HSE06 run on rhombohedral CdB2HfO6 in #148 finished: calculated band gap = 5.80 eV